Q: What does DFT-PBEsol give for RuTa3 (P4/mmm, #123)?
A: The electronic DOS in a window of about ±0.4 eV centered on the Fermi energy is 0.552 states/eV per atom.

Task: estimate the rVV10 result for Pt2SSe2Te (P3m1, #156).
Answer: electronic DOS in a window of about ±0.2 eV centered on the Fermi energy 0.328 states/eV per atom, isotropic shear modulus μ (Hill approximation) 29.48 GPa, E_VRH 74.78 GPa, second-order elastic constant C11 152.1 GPa, second-order elastic constant C12 52.24 GPa and second-order elastic constant C13 36.18 GPa